Simulation summary

An In atom (bonded to 4 O and 1 H; to 5 O without the defect; 1.98 Å from the defect) at interstitial H (charge -1; as H on metal; nearest metals Ga at 1.8 Å, In at 2.0 Å, In at 2.7 Å, In at 3.1 Å and In at 3.4 Å) in amorphous In-Ga-O with In:Ga = 1:1 was studied in LAK on r2SCAN geometries (remark: such values missed their lab check, which had only other elements; a learned potential made the glass; usually not the lowest form at this charge; includes a lasting rearrangement of the glass), where its quadrupole coupling C_Q of ¹¹⁵In equals -276 MHz. Within r2SCAN+rVV10, the band of the wag of SiH2 bonded to I and O (mixed with the bend of OH bonded to Si; one mode per cell) at the reacting site after the step O-H* + SiH2I2 → O-SiH2I* + HI on α-cristobalite SiO2(101) surface with 4.9 single silanol groups per nm² (in-plane cell area of 1.6 nm²) (remark: not checked against measurements; the product may have lower forms) is found to have an infrared intensity (per cell, field normal to the surface) of 42 km/mol. Within RPBE on rescaled r2SCAN geometries, H at a vacancy trap on the N sublattice of orthorhombic molybdenum mononitride (MoN) [Pnma, #62] (H adjacent to 6 Mo) (remark: not checked against measurements) is found to have a binding energy of interstitial H to the vacancy (positive if they attract, without zero-point energy) of 2.22 eV and a binding energy of interstitial H to the vacancy (positive if they attract, with zero-point energy from r2SCAN) of 2.34 eV. Within r2SCAN+rVV10, the reaction O-H* + ZnEt2 → O-ZnEt* + C2H6 (first ligand exchange) on monoclinic HfO2(001) ALD starting surface with 7.6 bridging hydroxyls (OH) per nm² (A = 1.06 nm² per surface cell) is found to have a Bader charge of the reacting O atom at the transition state of -1.30 e, a Bader charge of the reacting H atom at the transition state of 0.45 e, a Bader charge of the reacting Zn atom at the transition state of 1.02 e and a Bader charge of the reacting C atom at the transition state of -0.39 e. Within ωB97M-V/SMD//B3LYP-D4, the aqueous cleavage of the Si-N bond of Si(OSiH3)2(NH2)-NHSiH3 (a cluster model of silicon oxynitride) by HF2⁻ (3 further explicit waters, etchant at 1 mol/L, associative path) (remark: this method missed its lab check; probably overstates the barrier, as another protonated group would leave first; ωB97M-V's Si-N barriers are far below those from measured etch rates) is found to have a gas-phase electronic part of the Gibbs energy barrier at 25 °C of 16.2 kJ/mol, a continuum solvation part of the Gibbs energy barrier at 25 °C of 25.0 kJ/mol, a zero-point part of the Gibbs energy barrier at 25 °C of -1.5 kJ/mol, a thermal enthalpy part of the Gibbs energy barrier at 25 °C of -3.7 kJ/mol and an entropic (-TΔS) part of the Gibbs energy barrier at 25 °C of 7.9 kJ/mol. Within harmonic transition-state theory on optB88-vdW//rev-vdW-DF2, the reaction Al(EtCp)I2* → AlI2* + (EtCp)* on Al/Ir-terminated IrAl(110) (remark: the same calculation in rev-vdW-DF2 missed its lab check on barriers; the barrier may be too low, as DFT didn't follow the whole path; the barrier may be far too high, as the path may not begin at the reactant's lowest pose) is found to have a log10 of the forward rate constant in s⁻¹ (200 °C) of 3.4, a log10 of the forward rate constant in s⁻¹ (300 °C) of 5.1, a log10 of the forward rate constant in s⁻¹ (400 °C) of 6.3, a log10 of the backward rate constant in s⁻¹ (300 °C, per site at unit coverages) of 4.9 and a log10 of the reaction probability per collision from the gas (300 °C) of 0.0. Ta(NMe2)5 adsorbed on θ-TaN(0001), with a full layer of NH in the places of the next N (associative (non-dissociative) adsorption at 1.12 nm⁻²) was studied in r2SCAN+rVV10 (remark: not checked against measurements; an idealized termination), where its adsorption energy (negative if bound) equals -1.03 eV. MoF6 adsorbed on Mo(110) was studied in rev-vdW-DF2 (remark: this method missed its lab check; an adsorbed state has a lower form, perhaps behind a barrier), where its adsorption energy (negative if bound) equals -2.59 eV and its formation energy (against Mo(s), HF(g) and H2(g)) equals -4.03 eV.